[LAK on r2SCAN geometries] amorphous In-Ga-Zn oxide (In:Ga:Zn = 4:2:3), O atom (bonded to 1 In and 2 Ga; 3.72 Å from the defect) at interstitial H (charge -1; as H on metal; nearest metals In at 1.9 Å, In at 2.1 Å, In at 3.0 Å, Zn at 3.3 Å and Ga at 3.6 Å) (remark: such values missed their lab check; a learned potential made the glass; usually not the lowest form at this charge): C_Q(¹⁷O) = 4.70 MHz